Q: What does PBE give for WO3 in Pbca (-1% uniaxial strain along [001]) (remark: doubtful)?
A: The electron band mass is 0.50 m₀.
Experiment gives unstrained WO3 (P21/c) an electron mass of 0.9 m_e (298 K, approximate value).

Q: What does PBE+D3(BJ) give for W2Mo2S5Se3 in Pm (+1.2% uniaxial strain along [100])?
A: The electron band mass is 0.63 m₀.

Task: estimate the GLLB-SC result for TaNb2AsO10 in Pm (at 2.5 GPa).
Answer: electron band mass 1.04 m₀

Task: estimate the PBE result for fresnoite (Ba2TiSi2O8) (+1.5% biaxial strain in the (001) plane) (remark: doubtful).
Answer: electron band mass 3.16 m₀